Computed values

wurtzite AlN with B on 4.17% of the cation sites and Gd on 4.17% of the cation sites, stress-free, one quasi-random Al44B2Gd2N48 cell, single domain | r2SCAN+rVV10 (remark: not checked against measurements) | piezoelectric stress coefficient e33 1.51 C/m2 | piezoelectric stress coefficient e31 -0.56 C/m2 | piezoelectric stress coefficient e15 -0.32 C/m2 | effective e31 of a clamped film -1.03 C/m2
amorphous Al2O3 on amorphous InGaZnO4, O atom (bonded to 3 Al at 1.77 to 1.80 Å; 2.7 Å from the defect's centre; 1.5 Å into the amorphous Al2O3 from the interface) at an O vacancy with added N (charge +1; 0.1 Å into the amorphous InGaZnO4 from the interface) in a stack | r2SCAN ΔSCF on HSE06 geometries (remark: atoms' shifts narrowly missed their lab check; one small model of the interface; includes a wider rearrangement of the stack; the band offset between the layers probably has the wrong sign) | ΔBE(O 1s) vs. the interior mean of defect-free amorphous InGaZnO4 1.83 eV
InP(110) clean surface, reaction Zn(CH3)2(g) → ZnCH3* + CH3* (dissociative adsorption; ZnCH3 goes to the P atom and CH3 to the In atom) at two top atoms that surface each other across a trough (bare In and bare P), in-plane supercell area 1.47 nm² | transition-state theory on RPBE//r2SCAN+rVV10 (remark: r2SCAN+rVV10 missed its lab check on barriers) | decadic logarithm of the rate per available site in 1/s, from the gas phase over the barrier, at 1 Torr and 550 °C 0.5 | decadic logarithm of the rate per available site in 1/s, from the gas phase over the barrier, at 1 Torr and 700 °C 0.8
gas-phase dissociative ionization e⁻ + PH2Ph → PH2 + Ph⁺ + 2 e⁻ | ωB97M-V//ωB97X-D3(BJ) (remark: not checked against measurements) | thermochemical threshold at 0 K 11.62 eV
the gas-phase dissociation BMe2(OAc) → BMe2 + OAc | B2GP-PLYP-D3(BJ)//ωB97X-D3(BJ) (remark: not checked against measurements) | dissociation energy at 0 K 5.61 eV
Ir(111)-(2×2)-O (θ = 1/4, fcc sites), O atom (bonded to 3 Ir of the surface) of reacted O3 (split into O2 (on Ir) and O (on Ir)), adsorbed at an areal density of 0.98/nm² | PBEsol ΔSCF on r2SCAN+rVV10 geometries (remark: not checked against measurements; other products may be lower) | O 1s binding energy plus the adsorbate-free surface's work function, minus the same level's binding energy for O bonded to O in gas-phase O3 -5.60 eV
amorphous oxide with a metal composition of In:Ga:Zn = 2:3:1, O atom (bonded to 1 In and 2 Ga; 2.45 Å from the defect) at an O vacancy holding one H (charge -1; as H on metal; the missing O was bonded to 1 In, 2 Ga and 1 Zn; nearest metals Zn at 1.5 Å, Ga at 1.8 Å, Ga at 2.1 Å, Zn at 2.6 Å and In at 3.6 Å) | r2SCAN meta-GGA (remark: such values missed their lab check; a learned potential made the glass; metals trap two of the electrons, and in HSE06 such forms are almost never as stable as charge +1) | NQCC C_Q for ¹⁷O 6.40 MHz | asymmetry parameter of the nuclear quadrupole interaction 0.40
CHC-covered Si-terminated TiSi(210) surface (cell axes b < c < a), slab cell with a surface area of 0.97 nm² | r2SCAN+rVV10//rev-vdW-DF2 (remark: not checked against measurements; the surface itself rearranges; at best metastable in rev-vdW-DF2) | E_f per adsorbate at 10.3 nm⁻² (average, referenced to CH4(g) and H2(g)) 4.01 eV